Computed values

Formula; Symmetry; System; Functional; Remark; Result
thermal ALD of Co on Co(0001) from CoCp2, then chd; -; doses: 10 Pa for 2 s then 100 Pa for 10 s, with 5 s purges, chd: 1,3-cyclohexadiene; a mean-field microkinetic model on RPBE//rev-vdW-DF2 (worse than guessing on published processes); "this model missed its lab check; the model has no sink for the precursor's carbon, so any that stays limits growth; saturation is unsure, as dense layers rebuild the surface; no growth of Co; that may be false, as this functional puts deposition too far uphill"; "net areal density of Co atoms added per cycle at 100 °C 0.00 atoms/nm²; net areal density of Co atoms added per cycle at 200 °C 0.00 atoms/nm²"
the reaction Ru(Me-amd)2(CO)2* → Ru(Me-amd)2(CO)* + CO* on Ru(0001); -; Me-amd: N,N'-dimethylacetamidinate; RPBE//rev-vdW-DF2; this method puts whole depositions too far uphill; ΔE of reaction with adsorbates at infinite separation -0.29 eV
bare (10-10)-oriented AlN substrate; -; etch step SF4(g) → 2 F (each on 1 Al) + SF2 (on 1 N), with the surface's Al-N formed, and Al-N parted (SF4 breaking its S-F bond), simulation box with 0.93 nm² in-plane area; r2SCAN+rVV10; crowded by its periodic images; "slab HOMO energy vs. vacuum before the reaction step -5.84 eV; slab conduction band minimum (CBM) including surface states, relative to vacuum, before reaction -2.73 eV; change in the slab's outward dipole per simulation cell from the unreacted surface to the products before desorption -0.45 e Å"
zinc-blende GaP; F-43m, cubic; defect pair of an oxygen dopant on a phosphorus site and an oxygen dopant on a phosphorus site, +2 charge state, C_2v configuration; HSE06 at r2SCAN's lattice; -; "average O–Ga bond length (3 bonds) for the second of the defect's two O atoms (64-site supercell, single k-point) 2.008 Å; ⟨d(O–Ga)⟩ over 3 Ga neighbors of one of the two O in the defect (64-site cell, single k-point) 2.004 Å"
interstitial O near the interface of amorphous HfO2 on amorphous InGa3Zn2O8; -; 0.1 Å into the amorphous HfO2 from interface 2, bonded to 1 In + 2 O at charge +2, bonded to 2 Ga + 1 In + 1 Zn at charge -2; HSE06; "one site in one model; a metastable level; the defect moves or rebonds away from this site; this method missed its lab check; includes rebonding"; "vertical charge transition level above the VBM of amorphous InGa3Zn2O8 (charge -1 → -2) 3.39 eV; reorganisation energy released in charge state -2 after vertical charge transition from -1 1.80 eV; vertical charge transition level above the VBM of amorphous InGa3Zn2O8 (charge -2 → -1) 0.31 eV; reorganisation energy released in charge state -1 after vertical charge transition from -2 1.28 eV; configuration coordinate displacement ΔQ for the -1/-2 transition 8.6 amu^½ Å"
β-Ga2O3:V (C2/m) with [V] = 1.6×10²¹ cm⁻³ (4.17% of the Ga sites); -; periodically repeated neutral dopants, site with 6 O neighbors and point symmetry m, r2SCAN lattice constants of the pristine host, no SOC; TASK on r2SCAN geometries; "not checked against measurements; one dopant per cell can't show mixed charge states"; host-band free-carrier count per dopant 0.00
gaseous AsCl2(NEt2); -; name: dichloro(diethylamino)arsine; G0W0@ωB97X-D3(BJ)//ωB97X-D3(BJ); not checked against measurements; "ionization energy of occupied level 15, counted from the highest, degenerate levels grouped 20.2 eV; ionization energy of occupied level 16, counted from the highest, degenerate levels grouped 21.4 eV; ionization energy of occupied level 17, counted from the highest, degenerate levels grouped 23.6 eV; ionization energy of occupied level 18, counted from the highest, degenerate levels grouped 24.4 eV; ionization energy of occupied level 19, counted from the highest, degenerate levels grouped 24.7 eV; ionization energy of occupied level 20, counted from the highest, degenerate levels grouped 25.6 eV"
amorphous In-Ga-Zn oxide (In:Ga:Zn = 2:3:1); -; "O atom (neighbours Ga at 1.90 Å (which has 5 O), Ga at 1.98 Å (4 O), In at 2.11 Å (5 O), Zn at 2.20 Å (5 O); 2.47 Å from the defect) at an O vacancy (charge 0; the missing O was bonded to 2 In and 2 Ga; nearest metals Ga at 1.6 Å, In at 1.8 Å, In at 2.5 Å, Ga at 2.8 Å and Zn at 2.9 Å)"; LAK ΔSCF on r2SCAN geometries; "not checked against measurements; a learned potential made the glass"; O 1s core-level shift (CLS) from the mean O binding energy in the pristine film 0.41 eV
m-HfO2(-111) fluorinated to 18.3 F per nm²; -; "reaction Hf* + F* + CH3SH(g) → Hf(SCH3)* + HF(g) at a top Hf atom (originally bonded to 6 F; already out on the surface, 6.3 Å from its lattice site), 1.31 nm² supercell with the surface rebuilt"; rev-vdW-DF2//r2SCAN+rVV10; "not checked against measurements; the surface has many rebuilt forms, and lower ones may exist; the surface is metastable, as it has a lower form"; ligand-uptake reaction energy 1.06 eV
amorphous In-Ga oxide (In:Ga = 1:5); -; "Ga atom (bonded to 4 O; 2.92 Å from the defect) at an O vacancy holding one H (charge -1; as H on metal; the missing O was bonded to 3 Ga; nearest metals Ga at 1.8 Å, Ga at 1.8 Å, Ga at 2.0 Å, Ga at 3.3 Å and Ga at 3.6 Å)"; HSE06 on r2SCAN geometries; "such values missed their lab check; a learned potential made the glass; metals trap two of the electrons, and in HSE06 such forms are almost never as stable as charge +1"; ⁷¹Ga C_Q -26.6 MHz
protolytic elimination of HCl from ZrCl3I + HI to form ZrCl2I2 in the gas phase; -; -; r2SCAN-D4//ωB97X-D3(BJ); the same calculation in ωB97M-V missed its lab check on activation energies; enthalpy barrier at 298 K with respect to the free reactants on the singlet potential energy surface 21.2 kJ/mol
normal Si–O bond near the interface of SiO2 on Si0.75Ge0.25(001) with its lattice strained to that of Si; -; 0.6 Å into the Si0.75Ge0.25 from interface 1, total charge 0, reaction: Si-O + NH3 → Si-NH2 + H-O; HISS; "one path at one site in one model; the bonds that change differ from those named; not checked against measurements"; "energy change from the isolated neutral site and gaseous NH3 to the initial state 0.53 eV; relative energy of the transition state (zero: separated neutral site and NH3 gas molecule) 2.37 eV; formation energy of the final state from the neutral site and gas-phase NH3 2.06 eV"